r²SCAN+rVV10 run on Sb₃ScTe₆ [R3̄m, #166] finished: ΔE_f = -0.45 eV per atom